DFT results

B1 InN(0 0 1) surface, film thickness 18.6 Å by PBEsol (remark: doubtful) → electron work function 4.28 eV
As1 Ga1 (space group R-3m), neutral As self-interstitial (As(i)), in the arsenic-rich limit, using a cell of 28 atoms by MACE-MPA-0 (machine-learned potential) → defect formation energy 1.92 eV
Li1 Nb1 O2 (space group P63/mmc), neutral missing Nb atom (VNb), 32 atoms per supercell, pure elements as reference by PBEsol (remark: doubtful: it includes the strain energy of another functional's geometry) → defect formation energy 3.94 eV
Sn3PbSe4 (space group Pm-3m) by PBEsol → volume per atom 26.8 Å³ per atom
ordered Hf0.5Zr0.5(11-20) surface (space group P-6m2), film thickness 8.0 Å by MACE-MPA-0 (machine-learned potential) → E_surf 1.77 J/m^2
TiO2(B), (1 0 0) surface, film thickness 11.8 Å by PBE → CBM depth below vacuum 4.72 eV; vs observed: TiO2 (phase not stated): electron affinity 3.9 eV
chalcopyrite AgGaS2(1 1 0) surface, film thickness 8.0 Å by PBE+D3(BJ) → CBM depth below vacuum 3.97 eV
4H-Ag(0001) surface (space group P63/mmc), film thickness 16.9 Å by PBE → E_surf 0.73 J/m^2; vs observed: Ag (Fm-3m): mean surface energy 1.12 J/m² (solid at melting point)
wurtzite LiCl, Te substituting for Cl (TeCl), 1 of 24 replaced by PBE → total magnetic moment per cell 1 μ_B, largest on-site spin moment 0.338 μ_B
Ge3 Ir1 La1(1 0 0) surface (space group I4mm), film thickness 6.7 Å by PBE → E_surf 0.97 J/m^2
Al1 Sb1(1 1 0) surface, film thickness 13.1 Å by PBE → ionization energy 4.67 eV; vs observed: ionisation energy 5.15 eV (single crystal, (110) face, photoelectric threshold)
Ba6 Na1 Sc1 (space group P-6m2), neutral Na antisite on the Ba site (NaBa) (site 1 of 2), 24 atoms per supercell, pure elements as reference by PET-OMAD-S (machine-learned potential) → defect formation energy 0.15 eV
PbO, Al substituting for Pb in a sheet, 25% Al by HSE06@PBE → calculated largest spacing between adjacent energy levels near the Fermi level 2.587 eV, calculated energy separation between the highest filled and lowest empty states 1.137 eV, total magnetic moment per cell 1 μ_B, largest on-site spin moment 0.152 μ_B
Ga1 Sb1(1 0 0) surface (space group I-4m2), film thickness 13.9 Å by PBE → electron work function 4.20 eV; vs observed: Ga1 Sb1 (F-43m): work function 4 eV (single crystal, (100) face, p-type)
Ag1 Ge1 Sc1 (space group P31m), neutral Ag self-interstitial (Ag(i)), 27 atoms per supercell, pure elements as reference by rev-vdW-DF2 (remark: doubtful: it includes the strain energy of another functional's geometry) → defect formation energy 3.51 eV
CuPt-ordered Ga0.5Al0.5As, neutral missing As atom (VAs) (next to 1 Al and 3 Ga), 28 atoms per supercell, pure elements as reference by LDA (remark: doubtful: it includes the strain energy of another functional's geometry) → defect formation energy 3.90 eV